DFT results

* Y3Ni2In3 (P-62m): r2SCAN meta-GGA D_calc 6.87 g cm⁻³, energy above the convex hull of competing phases 48 meV per atom, cohesive energy of the solid 4.14 eV/atom, total DOS at the Fermi energy 0.64 per eV per atom
* Ba2ZnS3 (Pnma, no. 62): r2SCAN+rVV10 D_calc 4.57 g cm⁻³, energy above the convex hull of competing phases -26 meV per atom, cohesive energy of the solid 4.54 eV/atom; vs observed: density 4.52 g/cm³ (orthorhombic, calculated from lattice parameters)
* RhAsSe (P2_13, no. 198): r2SCAN+rVV10 D_calc 8.10 g cm⁻³, energy above the convex hull of competing phases 10 meV per atom, cohesive energy of the solid 4.54 eV/atom; vs observed: RhAsSe (pyrite type, Pa-3): density 8.16 g/cm³ (298 K, X-ray density)
* CdInPS (R3m, no. 160): r2SCAN+rVV10 D_calc 4.76 g cm⁻³, energy above the convex hull of competing phases 12 meV per atom, cohesive energy of the solid 3.21 eV/atom
* NbSe2 (P6_3/mmc, no. 194): vdW-DF3-opt2 D_calc 6.52 g cm⁻³, energy above the convex hull of competing phases -34 meV per atom, total DOS at the Fermi energy 0.93 per eV per atom; vs observed: density 6.3 g/cm³ (2H)
* Sc6GeS3 (P2_1/m, no. 11): r2SCAN meta-GGA D_calc 3.67 g cm⁻³, energy above the convex hull of competing phases 57 meV per atom, cohesive energy of the solid 5.15 eV/atom, total DOS at the Fermi energy 0.68 per eV per atom
* Nb3Al3C (Fd-3m, no. 227): r2SCAN meta-GGA D_calc 6.02 g cm⁻³, energy above the convex hull of competing phases 34 meV per atom, cohesive energy of the solid 5.89 eV/atom, total DOS at the Fermi energy 0.39 per eV per atom
* Li2CaSiO4 (I-42m): r2SCAN meta-GGA D_calc 2.97 g cm⁻³, energy above the convex hull of competing phases -19 meV per atom, cohesive energy of the solid 5.57 eV/atom
* Ba3As4 (Fdd2, no. 43): r2SCAN+rVV10 D_calc 5.16 g cm⁻³, energy above the convex hull of competing phases -26 meV per atom, cohesive energy of the solid 3.91 eV/atom
* Tb2Ir2In (C2/c, no. 15): r2SCAN meta-GGA D_calc 12.51 g cm⁻³, energy above the convex hull of competing phases -17 meV per atom, total DOS at the Fermi energy 0.73 per eV per atom
* AgGaTe2 (I-42d, no. 122): r2SCAN meta-GGA D_calc 5.85 g cm⁻³, energy above the convex hull of competing phases -40 meV per atom, cohesive energy of the solid 2.90 eV/atom; vs observed: density 6.05 g/cm³ (chalcopyrite, X-ray), cohesive energy 2.81 eV per atom (mass spectrometry)
* LiCuZrTe3 (Pnma): r2SCAN meta-GGA D_calc 5.60 g cm⁻³, energy above the convex hull of competing phases 41 meV per atom, cohesive energy of the solid 3.82 eV/atom
* GeSb4S7 (P-3m1): r2SCAN+D4 D_calc 4.58 g cm⁻³, energy above the convex hull of competing phases 92 meV per atom
* SrRu2O6 (P-31m, no. 162): r2SCAN meta-GGA D_calc 5.17 g cm⁻³, energy above the convex hull of competing phases -46 meV per atom, cohesive energy of the solid 5.16 eV/atom
* Sb2OSe2 (C2/m, no. 12): r2SCAN+D4 D_calc 5.74 g cm⁻³, energy above the convex hull of competing phases 6 meV per atom
* La4YSi2B8 (P4/mbm, no. 127): r2SCAN meta-GGA D_calc 5.36 g cm⁻³, energy above the convex hull of competing phases 34 meV per atom, cohesive energy of the solid 5.89 eV/atom, total DOS at the Fermi energy 0.36 per eV per atom